DFT results

According to HSEsol+SOC, Au4Ag2Sn3 (space group C2/m) has a DOS near E_F (about ±0.2 eV) of 0.243 states/eV per atom.